DFT results

- AlB2N3, nanosheet: DFT (PBEsol) (remark: doubtful: the cell and its end members may not have kept one structure) energy of mixing from BN and AlN as such sheets 119.7 meV/atom
- Al3BN4, nanosheet: SevenNet-0 (machine-learned potential) (remark: doubtful: the cell and its end members may not have kept one structure) energy of mixing from BN and AlN as such sheets 179.0 meV/atom
- AlB3N4, sheet: PET-OMat-S (machine-learned potential) (remark: doubtful: the cell and its end members may not have kept one structure) energy of mixing from BN and AlN as such sheets 245.5 meV/atom
- Al2BN3, sheet: DFT (PBEsol) (remark: doubtful: the cell and its end members may not have kept one structure) energy of mixing from BN and AlN as such sheets 105.0 meV/atom